Formula & Symmetry & Case & Theory & Remark & Result \\
\hline
a-CaMgSi$_2$O$_6$ & - & one triplet O2 molecule, at one cell's bottleneck, in a ring of 2 Ca, 1 Mg, 3 Si and 6 O atoms, centred 1.74 Å from the nearest atom of the undisturbed glass, closest contact O to O 2.30 Å & r²SCAN+rVV10 & not checked against measurements; a learned potential made the glass; bonds of the glass change; the search can miss sites where the gas takes an electron or reacts; a lower path may be missing & barrier to permeation (highest point of the easiest path through the glass, relative to the free gas) 2.76 eV; barrier to diffusion (highest point of the easiest path through the glass, relative to the lowest site) 2.43 eV; zero-point correction to the barrier to permeation 0.05 eV \\
Co_4 supported on non-terminated Si(100) with a p(2×2) buckled-dimer structure & - & lowest-energy geometry found, no chemical reaction with the support & rev-vdW-DF2 & the same calculation in r2SCAN+rVV10 missed its lab check; an atom lies within the surface; rests on an intact structure that is metastable against reacting with the surface; its magnetic state differs between methods; the flat form isn't level & energy per atom relative to the bulk metal 0.39 eV; energy to split into adsorbed clusters of 2 and 2 atoms 2.12 eV \\
amorphous In-Ga-Zn oxide (In:Ga:Zn = 3:2:1) & - & Zn atom (bonded to 4 O; 3.09 Å from the defect) at an O vacancy (charge +2; the missing O was bonded to 1 In, 1 Ga and 2 Zn; nearest metals Ga at 2.3 Å, Zn at 2.3 Å, Zn at 2.5 Å, In at 2.6 Å and Zn at 3.1 Å) & r²SCAN & such values missed their lab check; a learned potential made the glass & quadrupole coupling C_Q of ⁶⁷Zn 28.2 MHz; field-gradient asymmetry η 0.78 \\
monoclinic ZrO$_2$ & P2$_1$/c & Ge–vacancy defect pair ($\mathrm{Ge_{Zr}}$–$\mathrm{V_{O}}$), charge +1, spin 1/2, on the O site with 3 Zr at a mean 2.09 Å, about C1 symmetry, nucleus: O with 3 Zr at 2.10 to 2.20 Å, 2.45 Å from the atom with the most spin & r²SCAN on HSE06 geometries & this charge is never the stable one & net spin on the atom (in its Voronoi cell) 0.046 electrons \\
non-crystalline In-Ga oxide of metal composition In:Ga = 1:1 & - & O atom (bonded to 2 In and 2 Ga; 3.26 Å from the defect) at an O vacancy (charge +2; the missing O was bonded to 1 In and 3 Ga; nearest metals Ga at 2.2 Å, Ga at 2.3 Å, Ga at 2.3 Å, In at 2.7 Å and Ga at 3.0 Å) & LAK on r²SCAN geometries & such values missed their lab check; a learned potential made the glass; the sign means little, as η is near 1 & quadrupole coupling C_Q of ¹⁷O -1.69 MHz \\
CH$_3$CH(CH$_3$)OH adsorbed on CH$_2$CHCH$_2$-precovered Mo(110) with 2.7 CH$_2$CHCH$_2$ per nm² & - & A = 1.12 nm² & RPBE//rev-vdW-DF2 & the same calculation in rev-vdW-DF2 missed its lab check on clean surfaces & adsorption energy (negative if bound) 0.24 eV; change in adsorption energy from the clean surface (positive if weaker) 0.37 eV \\
B4 ZnO & - & interstitial C, 1×10²⁰ defects per cm³ in the +1 charge state, 1 unpaired spin each, without phonon-carrier scattering, isotropic average & r²SCAN + T-matrix and Boltzmann transport & this method missed its lab check on dopants that give free carriers; the defect's scattering is probably a little low; leaves out scattering by the defect's spin or reorientation; rough, as an atom is too loosely held to be harmonic & reduction of the lattice thermal conductivity at 300 K 36 %; added thermal resistivity at 300 K 12 m K/kW \\
amorphous In-Zn oxide (In:Zn = 2:1) & - & O atom (bonded to 3 In and 1 Zn; 3.24 Å from the defect) at interstitial H (charge -1; as H on metal; nearest metals In at 1.9 Å, In at 2.0 Å, Zn at 2.9 Å, In at 3.1 Å and In at 3.1 Å) & r²SCAN & not checked against measurements; a learned potential made the glass; usually not the lowest form at this charge; without the cell's charged background, about 0.2 eV higher per unit of positive charge; with the core hole its sign may differ & initial-state O 1s binding-energy shift (relative to its element's mean in the defect-free film) -0.63 eV; initial-state O 1s binding-energy shift (relative to the same atom without the defect) 0.06 eV \\
Ni$_3$Si & Pm$\bar{3}$m & He bound to the Ni vacancy, He coordinated by 8 Ni and 4 Si & r²SCAN+rVV10 on rescaled r²SCAN geometries & not checked against measurements & binding energy of interstitial He to the vacancy (positive if they attract, without zero-point energy) 3.03 eV; binding energy of interstitial He to the vacancy (positive if they attract, with zero-point energy from r2SCAN) 3.04 eV \\
aqueous conversion of [Fe(C2H4NO2)3] (distorted octahedral, sextet, ligand bound by 3 amine N and 3 carboxyl O) to [Fe(C2H4NO2)3] (octahedral, doublet, ligand bound by 3 amine N and 3 carboxyl O) & - & ligand, in any protonation state: glycinate & PBE0-D3(BJ)/SMD//B3LYP-D4 with no outer waters & not checked against measurements & standard Gibbs energy change at 25 °C 51.6 kJ/mol \\
TaN & P$\bar{6}$m2 & freestanding 1.3-nm-thick (0001)-oriented thin film, 9-atomic-layer slab, Ta termination on both surfaces, ordered F overlayer adsorbed on the upper one at a coverage of 6.7 atoms/nm², 300 K, current ∥ [1$\bar{1}$00] & PBEsol + non-self-consistent spin-orbit coupling on rescaled r²SCAN geometries & not checked against measurements; a slightly lower magnetic state may exist & ballistic conductance per width 4.67 G₀/nm; ballistic conductance per cross-sectional area 0.280 ×10¹⁵ S/m²; ratio to the bulk's ballistic conductance per area 14.8; ratio to the bulk's conductivity (at the same constant relaxation time) 14.0 \\
O-site F dopant in a-InGaZnO$_4$ (3 K/ps quench) & - & site average & DD-PBE0 & a learned potential made the glass; not checked against measurements; a lower hop is often missed; one hop doesn't show how mobile it is & lowest single-hop barrier (charge +1, F moves to another place) 1.65 eV \\
reaction Ti(N(CH3)2)3(Cp)* + H* → Ti(N(CH3)2)2(Cp)* + HN(CH3)2* on Si/Ti-terminated C54-TiSi2(131) (axes a < b < c) & - & - & r²SCAN+rVV10//rev-vdW-DF2 & this method puts whole depositions too far uphill; an adsorbate's ring lies on the surface, and has nearly left its metal & reaction energy (each species adsorbed separately) -2.67 eV \\
IrO$_2$ & P4$_2$/mnm & K diffusion via vacancies, Ir sublattice, paired with V_Ir, rich limits at the elemental references or the onset of spontaneous vacancy formation, other compounds not considered & optB86b-vdW on r²SCAN geometries & the same calculation in r2SCAN missed its lab check; a structure wasn't relaxed in its final electronic state; an upper bound; diffusion in real samples may be far faster & activation energy of diffusion with equilibrium vacancies (Ir-rich) 6.87 eV; activation energy of diffusion with equilibrium vacancies (O-rich) 4.03 eV \\
the reaction Ti(CH3)2Cp2* + H* → Ti(CH3)2(Cp)* + CpH* on N/Ti-terminated TiN(100) & - & - & rev-vdW-DF2 & this method puts whole depositions too far uphill & reaction energy (each species adsorbed separately) -0.88 eV \\
SiH$_2$I/NbSi$_2$(10$\bar{1}$2) (Si termination, N(CH$_3$)$_2$ precoverage 3.9 nm⁻²) & - & A = 1.53 nm² & RPBE//rev-vdW-DF2 & the same calculation in rev-vdW-DF2 missed its lab check on clean surfaces; the layer rearranges into a higher form than its reference, and a lower one may exist & formation energy (against SiH4(g), HI(g) and H2(g)) -0.10 eV \\
rutile SnO$_2$ & P4$_2$/mnm & Zn on the Sn site, charge +1, spin 3/2, about Cs symmetry, nucleus: Sn with 6 O at 2.03 to 2.07 Å, 4.71 Å from the atom with the most spin, mean of 2 alike & r²SCAN on HSE06 geometries & a lower, rearranged state exists; the isotropic part lacks core polarization & isotropic ¹¹⁹Sn hyperfine coupling a 13.7 MHz; axial ¹¹⁹Sn hyperfine coupling b (A∥ = a + 2b) 0.08 MHz \\
Si-for-Mo substitution at the (211) twin boundary in C11b MoSi$_2$ & - & one antisite atom per 0.85 nm² & r²SCAN & not checked against measurements & free-surface segregation energy from a substitutional site in bulk MoSi2 (negative if bound) (antisite atom at its most stable site on either fracture surface) -4.54 eV \\
wurtzite GaN & P6$_3$mc & interstitial Cl, q = +1 & HSE06 (partly with r²SCAN force constants) + T-matrix & not checked against measurements; the defect's scattering is probably a little low; a charged defect's resonance can depend on the cell's size; rough, as a distortion around the defect is nearly unstable & lowest resonant phonon-scattering frequency (sharp or broad, from the scattering phase shifts) 1.4 THz \\
CH$_3$CH$_2$I* dissociation to CH$_3$CHI* + H* on PF$_3$/Ir(111) with 2.9 PF$_3$ species/nm² & - & A = 1.03 nm² & harmonic transition-state theory on rev-vdW-DF2 & this method missed its lab check on clean surfaces' barriers; further bonds break past the saddle & log10 of the forward rate constant in s⁻¹ (200 °C) 2.7; log10 of the forward rate constant in s⁻¹ (300 °C) 4.3; log10 of the forward rate constant in s⁻¹ (400 °C) 5.5 \\
(101) face of α-cristobalite (SiO$_2$) bearing 4.9 single silanols (≡Si–OH) per square nanometre & - & reaction O-H* + B(OiPr)3 → O-B(OiPr)2* + iPrOH (first ligand exchange), simulation cell of area 1.63 nm² & HSE06-D3(BJ)//r²SCAN+rVV10 & r2SCAN+rVV10 missed its lab check on barriers & activation barrier (from the adsorbed state) 1.00 eV; transition-state energy (relative to the separated reactants) -0.03 eV; reverse barrier (from the adsorbed products) 1.21 eV; overall barrier (largest rise from any state to a later one, desorption included) 1.00 eV \\
amorphous indium gallium zinc oxide with an atomic ratio of In:Ga:Zn = 1:3:6 & - & O atom (bonded to 1 Ga and 3 Zn; 3.19 Å from the defect) at an O vacancy (charge +2; the missing O was bonded to 2 Ga and 1 Zn; nearest metals Ga at 1.8 Å, Zn at 1.9 Å, Ga at 2.7 Å, In at 3.1 Å and Zn at 3.1 Å) & r²SCAN & not checked against measurements; a learned potential made the glass; without the cell's charged background, about 0.2 eV higher per unit of positive charge; with the core hole its sign may differ & initial-state O 1s binding-energy shift (relative to its element's mean in the defect-free film) -0.21 eV; initial-state O 1s binding-energy shift (relative to the same atom without the defect) -0.01 eV \\
amorphous Ga-Zn oxide (Ga:Zn = 2:1) & - & Ga atom (with a share of the trapped electrons; neighbours O at 1.87, 1.89 and 1.92 Å; nearest metal Zn at 2.31 Å; 4.15 Å from the defect) at interstitial H (charge -1; as a hydroxyl; nearest metals Zn at 2.2 Å, Zn at 2.5 Å, Ga at 2.5 Å, Ga at 2.7 Å and Ga at 2.7 Å) & r²SCAN & a learned potential made the glass; the structure isn't a minimum in HSE06; metals trap two of the electrons; includes a lasting rearrangement of the glass & gain of s electrons in the atom's sphere (relative to the same atom without the defect) 0.14 \\
a free-standing (010) film of 6 cation layers cut from polar orthorhombic (Pca21) ZrO2 & - & polar axis c, 2×1 cell, bare, doped with 1 Si for Zr per 54 Å² cell, dopants in the middle layers & r²SCAN+rVV10 & not checked against measurements & mean effective coordination number of Si 4.9; mean bond length of Si 1.737 Å; mean Bader charge of Si 3.21 e; mean change in the bond vectors far from the dopants 0.16 Å \\
hexagonal La2O3 & P-3m1 & Ti on La's site, charge +2, spin 1/2, about Cs symmetry, nucleus: Ti with 4 O at 1.82 to 1.84 Å, part of the defect, 3.32 Å from the atom with the most spin & PBEsol on HSE06 geometries & transition-metal guests' couplings missed their lab check & isotropic ⁴⁷Ti hyperfine coupling a -0.11 MHz; axial ⁴⁷Ti hyperfine coupling b (A∥ = a + 2b) -0.20 MHz \\
carbon-doped oxide (SiCOH) with one CH3 for every three Si (amorphous Si$_{30}$C$_{10}$O$_{55}$H$_{30}$ model) & - & reaction Si-O + CH3OH → Si-OCH3 + H-O of one molecule with one Si-O bond, in the reactant complex for cleavage of one typical Si–O bond (length 1.62 Å, Si–O–Si angle 136°, Si center bound to 4 O, departing O to 2 Si) & r²SCAN+rVV10 & the glass is a bond-switching model & distance from the attacked Si to the leaving O 1.62 Å; distance from the attacked Si to the molecule's O 2.86 Å; distance from the molecule's O to the transferred H 0.97 Å; distance from the leaving O to the transferred H 2.84 Å \\
O vacancy with added 2 H near the interface of SiO2 on Si0.75Ge0.25(110) strained to Si & - & depth in a-SiO$_2$ = 0.3 Å, relative to interface 1 & HISS & one site in one model; includes a wider rearrangement of the stack; not checked against measurements & binding energy (positive if bound) relative to 2 free H atoms (charge -1 before and after) 3.95 eV; binding energy (positive if bound) relative to 2 free H atoms (charge -2 before and after) 3.44 eV \\
bare bixbyite Y2O3(111) & - & reaction YCl3(CH3CN)* + 3 H* (on O) → Y vacancy holding 3 H + YCl3(CH3CN)(g) at a top Y atom (originally bonded to 5 O), 1.94 nm² cell & HSE06-D3(BJ)//r²SCAN+rVV10 & not checked against measurements; a state may be metastable & desorption energy of the etch product 6.59 eV \\
hydroxylated m-HfO$_2$($\bar{1}$11) with 2.3 terminal OH, 2.3 bridging OH and 2.3 H$_2$O per nm² & - & surface O atom (bonded to Hf, and to C of the adsorbate; accepting an H bond from O; 0.2 Å above the adsorbate-free surface's top heavy atom) beside reacted hexafluorobutadiene (split into F (on Hf) and C4F5 (on O)), adsorption density 0.76 nm⁻² & r²SCAN+rVV10 & other products may be lower & bond length O-Hf 2.17 Å; bond length O-C (to the adsorbate) 1.27 Å; hydrogen-bond length from H to its acceptor (accepted from O) 2.00 Å \\
elementary step Ir(cyclo-CCHCHCHCH)(C$_2$H$_4$)$_2$* → Ir(C$_2$H$_4$)$_2$* + cyclo-CCHCHCHCH* on IrAl(110) (Al/Ir-terminated) & - & - & harmonic transition-state theory on r²SCAN+rVV10//rev-vdW-DF2 & the same calculation in rev-vdW-DF2 missed its lab check on barriers; an adsorbate's ring lies on the surface, and has nearly left its metal & log10 of the forward rate constant in s⁻¹ (200 °C) 2.7; log10 of the forward rate constant in s⁻¹ (300 °C) 4.7; log10 of the forward rate constant in s⁻¹ (400 °C) 6.1 \\
a-GeSe$_2$ & - & reaction Se-Se + CH3OH → Se-OCH3 + H-Se of one molecule with one Se-Se bond, at one 2.35 Å bond picked as typical, with the attacked Se bonded to 1 Se and 1 Ge, and the leaving Se to 1 Se and 1 Ge at an angle of 100° to the bond, at the transition state & r²SCAN+rVV10 & a learned potential made the glass; the highest of 2 saddles & imaginary wavenumber with the rest of the glass held still 422 cm-1; distance from the attacked Se to the leaving Se 2.41 Å; distance from the attacked Se to the molecule's O 2.12 Å; distance from the molecule's O to the transferred H 1.91 Å; distance from the leaving Se to the transferred H 1.51 Å \\
non-crystalline In-Ga oxide of metal composition In:Ga = 2:1 & - & In atom (bonded to 6 O; 3.86 Å from the defect) at interstitial H (charge -1; as a hydroxyl; nearest metals In at 2.5 Å, In at 2.6 Å, In at 2.7 Å, Ga at 2.8 Å and Ga at 3.1 Å) & LAK on r²SCAN geometries & such values missed their lab check, which had only other elements; a learned potential made the glass; metals trap two of the electrons, and in HSE06 such forms are almost never as stable as charge +1; includes a lasting rearrangement of the glass & quadrupole coupling C_Q of ¹¹⁵In 202 MHz \\